Calculated properties

## reaction [Hf(HO2)(OH)3(H2O)2] + H2O2 ⇌ [Hf(HO2)2(OH)2(H2O)2] + H2O in aqueous solution, ligand, in any protonation state: peroxide
r2SCAN-D4/SMD//B3LYP-D4 with 12 explicit outer waters results
remark: not checked against measurements, and ωB97M-V/SMD's mean absolute error on binding constants is 1.8 log units
decimal logarithm of the equilibrium constant K at 25 °C: 0.1

## exchange reaction C2H4O2 + [TeO(OH)5]⁻ ⇌ H2O + [TeO(C2H3O2)(OH)4]⁻ in aq. solution, ligand, in any protonation state: acetate
r2SCAN-D4/SMD//B3LYP-D4 with no outer waters results
remark: not checked against measurements, and ωB97M-V/SMD's mean absolute error on binding constants is 8.1 log units
decimal logarithm of the equilibrium constant K at 25 °C: 0.1

## exchange reaction C2H2O4 + [SiO(OH)3]⁻ ⇌ H2O + [Si(C2O4)(OH)3]⁻ in aq. solution, ligand, in any protonation state: oxalate
r2SCAN-D4/SMD//B3LYP-D4 with 12 explicit outer waters results
remark: not checked against measurements, and ωB97M-V/SMD's mean absolute error on binding constants is 1.8 log units
decimal logarithm of the equilibrium constant K at 25 °C: 1.9

## [Zr(OH)4(H2O)2](aq) + C2H6O2 ⇌ [Zr(C2H5O2)(OH)3(H2O)](aq) + 2 H2O, ligand, in any protonation state: ethylene glycol
DLPNO-CCSD(T)/CBS//B3LYP-D4 plus ωB97M-V/SMD solvation with no outer waters results
remark: not checked against measurements, and ωB97M-V/SMD's mean absolute error on binding constants is 8.1 log units
decimal logarithm of the equilibrium constant K at 25 °C: 1.8

## aqueous equilibrium [MoO2(O2)(OH)]⁻ + H2O2 ⇌ [MoO(O2)2(OH)(H2O)]⁻, ligand, in any protonation state: peroxide
PBE0-D3(BJ)/SMD//B3LYP-D4 with 12 explicit outer waters results
remark: not checked against measurements, and ωB97M-V/SMD's mean absolute error on binding constants is 1.8 log units
decimal logarithm of the equilibrium constant K at 25 °C: 2.4

## addition of H⁺ and NCS⁻ to [TaO(OH)3(H2O)2](aq) with loss of H2O to produce [Ta(NCS)(OH)4(H2O)](aq), ligand, in any protonation state: thiocyanate
r2SCAN-D4/SMD//B3LYP-D4 with no outer waters and a literature proton hydration energy results
remark: not checked against measurements, and ωB97M-V/SMD's mean absolute error on binding constants is 8.1 log units
decimal logarithm of the equilibrium constant K at 25 °C: 9.5

## [Ti(C2H4NO2)(OH)3(H2O)](aq) + C2H5NO2 ⇌ [Ti(C2H4NO2)2(OH)2](aq) + 2 H2O, ligand, in any protonation state: glycinate
ωB97M-V/SMD//B3LYP-D4 with 12 explicit outer waters results
remark: not checked against measurements, and ωB97M-V/SMD's mean absolute error on binding constants is 1.8 log units
decimal logarithm of the equilibrium constant K at 25 °C: -2.2
ΔG°_rxn(25 °C): 12.5 kJ/mol

## the aqueous equilibrium [WO2(OH)2(H2O)2] + C4H6O6 ⇌ [WO(C4H4O6)(OH)2(H2O)] + 2 H2O, ligand, in any protonation state: L-tartrate
PBE0-D3(BJ)/SMD//B3LYP-D4 with 12 explicit outer waters results
remark: not checked against measurements, and ωB97M-V/SMD's mean absolute error on binding constants is 1.8 log units
decimal logarithm of the equilibrium constant K at 25 °C: 4.0

## NH2OH binding to [TiO(H2O)5]²⁺ in water (giving [Ti(NH2O)(OH)(H2O)4]²⁺ + H2O), ligand, in any protonation state: hydroxylamine
DLPNO-CCSD(T)/CBS//B3LYP-D4 plus ωB97M-V/SMD solvation with no outer waters results
remark: not checked against measurements, and ωB97M-V/SMD's mean absolute error on binding constants is 8.1 log units
decimal logarithm of the equilibrium constant K at 25 °C: 0.9

## exchange reaction HF + [CrO2F2(OH)]⁻ ⇌ H2O + [CrO2F3]⁻ in aq. solution
ωB97M-V/SMD//B3LYP-D4 with no outer waters results
remark: not checked against measurements, and ωB97M-V/SMD's mean absolute error on binding constants is 8.1 log units
decimal logarithm of the equilibrium constant K at 25 °C: 5.3
ΔG°_rxn(25 °C): -30.3 kJ/mol

## ligand exchange [SbCl(OH)5]⁻ + H⁺ + Cl⁻ → [SbCl2(OH)4]⁻ + H2O in water
DLPNO-CCSD(T)/CBS//B3LYP-D4 plus ωB97M-V/SMD solvation with no outer waters and a literature proton hydration energy results
remark: not checked against measurements, and ωB97M-V/SMD's mean absolute error on binding constants is 8.1 log units
decimal logarithm of the equilibrium constant K at 25 °C: 7.7

## exchange reaction C6H6O + [MoO3(OH)]⁻ ⇌ H2O + [MoO3(C6H5O)]⁻ in aq. solution, ligand, in any protonation state: phenolate
ωB97M-V/SMD//B3LYP-D4 with 12 explicit outer waters plus a DLPNO-CCSD(T) correction found without them results
remark: not checked against measurements, and ωB97M-V/SMD's mean absolute error on binding constants is 1.8 log units
decimal logarithm of the equilibrium constant K at 25 °C: 0.5

## complexation reaction [TaF4(OH)(H2O)] + HF → [TaF5(H2O)2] in water
LC-ωPBE-D3(BJ)/SMD//B3LYP-D4 with no outer waters results
remark: not checked against measurements, and ωB97M-V/SMD's mean absolute error on binding constants is 8.1 log units
decimal logarithm of the equilibrium constant K at 25 °C: -0.5

## reaction [WO2(OH)2(H2O)2] + HF ⇌ [WO2F(OH)(H2O)2] + H2O in aqueous solution
PBE0-D3(BJ)/SMD//B3LYP-D4 with 12 explicit outer waters results
remark: not checked against measurements, and ωB97M-V/SMD's mean absolute error on binding constants is 1.8 log units
decimal logarithm of the equilibrium constant K at 25 °C: 2.3

## addition of H⁺ and HSO4⁻ to [Sn(OH)4(H2O)2](aq) with loss of H2O to produce [Sn(SO4)(OH)2(H2O)3](aq), ligand, in any protonation state: sulfate
ωB97M-V/C-PCM//B3LYP-D4 with no outer waters and a literature proton hydration energy results
remark: not checked against measurements, and ωB97M-V/SMD's mean absolute error on binding constants is 8.1 log units
decimal logarithm of the equilibrium constant K at 25 °C: 2.1

## the aqueous equilibrium [Sn(OH)4(H2O)2] + C2H5NO2 ⇌ [Sn(C2H4NO2)(OH)3(H2O)] + 2 H2O, ligand, in any protonation state: glycinate
r2SCAN-D4/SMD//B3LYP-D4 with 12 explicit outer waters results
remark: not checked against measurements, and ωB97M-V/SMD's mean absolute error on binding constants is 1.8 log units
decimal logarithm of the equilibrium constant K at 25 °C: 2.5